Computed values

Formula	Space group	Functional	Result
Li$_{2}$ZnSn$_{2}$	I4$_{1}$/amd	r2SCAN meta-GGA	resistivity times mean free path along worst axis 85.5 ×10⁻¹⁶ Ω m²
La6RuAu2O	P21/c	r2SCAN meta-GGA	resistivity times mean free path along worst axis 52.3 ×10⁻¹⁶ Ω m²
DyCo2In	Pmma	r2SCAN meta-GGA	resistivity times mean free path along worst axis 78.6 ×10⁻¹⁶ Ω m²
CaCu3MnRu3O12	R-3	r2SCAN+U	resistivity times mean free path along worst axis 46.5 ×10⁻¹⁶ Ω m²; spin polarisation of current 100 %
Zr$_{5}$N$_{2}$	C2/c	r2SCAN meta-GGA	resistivity times mean free path along worst axis 32.0 ×10⁻¹⁶ Ω m²
SrLaZn$_{4}$	Pmmm	r2SCAN meta-GGA	resistivity times mean free path along worst axis 15.7 ×10⁻¹⁶ Ω m²
TiRh	Cmmm	r2SCAN meta-GGA	resistivity times mean free path along worst axis 9.41 ×10⁻¹⁶ Ω m²
YPt2In	P21/m	r2SCAN meta-GGA	resistivity times mean free path along worst axis 30.4 ×10⁻¹⁶ Ω m²
Sc$_{3}$RhAg	Cmcm	r2SCAN meta-GGA	resistivity times mean free path along worst axis 28.7 ×10⁻¹⁶ Ω m²; spin polarisation of current -5 %
Ni12B5As	Immm	r2SCAN meta-GGA	resistivity times mean free path along worst axis 18.6 ×10⁻¹⁶ Ω m²
NiMn$_{2}$N$_{2}$	I4/mmm	r2SCAN meta-GGA	resistivity times mean free path along worst axis 96.4 ×10⁻¹⁶ Ω m²
NiPt	Cm	r2SCAN meta-GGA	resistivity times mean free path along worst axis 13.8 ×10⁻¹⁶ Ω m²; spin polarisation of current 36 %
Ti2CuZn	P4/mmm	r2SCAN meta-GGA	resistivity times mean free path along worst axis 30.4 ×10⁻¹⁶ Ω m²
MnRhTiSe4	Cm	r2SCAN meta-GGA	resistivity times mean free path along worst axis 105 ×10⁻¹⁶ Ω m²; spin polarisation of current -56 %
Hf$_{2}$ZrFeCu$_{2}$Al$_{3}$	Amm2	r2SCAN meta-GGA	resistivity times mean free path along worst axis 29.1 ×10⁻¹⁶ Ω m²
NpZn3P3	P63/mmc	r2SCAN meta-GGA	resistivity times mean free path along worst axis 934 ×10⁻¹⁶ Ω m²; spin polarisation of current 100 %